Simulation summary

[DFT (PBE)] rhombohedral ordered Si₀.₅Sn₀.₅ (space group #160), neutral vacancy on the tin sublattice (V(Sn)) (next to 1 Si and 3 Sn), 32-atom supercell, Si-rich conditions: ΔEf = 1.17 eV
[DFT (PBE)] In2AlGaS6 (space group R3), neutral Ga-on-In antisite (site 2 of 2), 30-atom cell, from the pure elements: ΔEf = 0.08 eV
[DFT (PBEsol)] Ge2STe (space group Pm), neutral Ge interstitial, 32-atom cell, from the pure elements: ΔEf = 0.90 eV
[DFT (PBE)] hexagonal intermetallic MnFe₃ (space group #187), neutral vacancy on the iron sublattice (V(Fe)) (next to 12 Fe), 36-atom supercell, Mn-rich conditions: ΔEf = 2.34 eV